r²SCAN ΔSCF on r²SCAN+rVV10 geometries run on structurally distorted (100)-oriented cubic TaN with a bare surface, surface Ta atom (bonded to 5 N, and to Si of the adsorbate; 0.5 Å below the adsorbate-free surface's top heavy atom) beside intact adsorbed SiHCl3, at a coverage of 0.65/nm² (remark: its lab check passed, but had no case like this; the thin slab distorts; the surface is metastable, as it has a lower form; partly dissociated, with a bond stretched by over 18%; the slab is probably too thin, so it may be 0.4 eV off; at best metastable, as a reacted form is lower) finished: core-level Ta 4f7/2 binding-energy shift (relative to the substrate's own line) = -0.31 eV, initial-state part of the Ta 4f7/2 shift (relative to the substrate's own line) = -0.38 eV, final-state (screening) part of the Ta 4f7/2 shift (relative to the substrate's own line) = 0.07 eV
r²SCAN ΔSCF on r²SCAN+rVV10 geometries run on amorphous Ta2O5 with 4.7 OH groups/nm², Ta atom (in C6H19N3OTa; bonded to 3 N and O, and to 2 O of the surface) of the adsorbed product of the step O-Ta(NMe2)4* + H2O → O-Ta(NMe2)3(OH)* + HNMe2 (earlier: Ta(NMe2)5 binds at O-H and loses NMe2 as HNMe2), at a coverage of 0.79/nm² (remark: its lab check passed, but had no case like this; one small patch, and a learned potential made the glass; the surface is metastable, as it has a lower form; the product may have lower forms; less sure for a transition metal in a compound) finished: core-level Ta 4f7/2 binding-energy shift (relative to the substrate's own line) = -1.26 eV, initial-state part of the Ta 4f7/2 shift (relative to the substrate's own line) = -1.16 eV, final-state (screening) part of the Ta 4f7/2 shift (relative to the substrate's own line) = -0.10 eV